At the r²SCAN level, TaCrGe [P-62m] shows a bulk modulus of 156 GPa.
At the r²SCAN level, orthorhombic In5Pt2Y [#71] shows a bulk modulus of 95 GPa.
At the r²SCAN level, HfNiZn2 [Cmcm] shows a bulk modulus of 140 GPa.
At the r²SCAN level, tetragonal Rh9FeTa2 [#123] shows a bulk modulus of 269 GPa.
According to r2SCAN+rVV10, Ti2TaTe6 [C2/m] has a bulk modulus of 32 GPa.
At the r²SCAN level, trigonal Al4Ti8CO3 [#164] shows a bulk modulus of 160 GPa.
At the r²SCAN level, hexagonal ZnNaAsO4 [#173] shows a bulk modulus of 43 GPa.
According to r2SCAN+rVV10, TlNdS2 [R-3m] has a bulk modulus of 49 GPa.
At the r2SCAN+rVV10 level, orthorhombic Sr3AsN [#62] shows a bulk modulus of 53 GPa.
According to r²SCAN, cubic Bi6Rh7Ca4 [#229] has a bulk modulus of 97 GPa.
According to r²SCAN, Ca8CuSn2 [C2/m] has a bulk modulus of 27 GPa.
According to r2SCAN+rVV10, triclinic C9H7NaO7 [#2] has a bulk modulus of 26 GPa.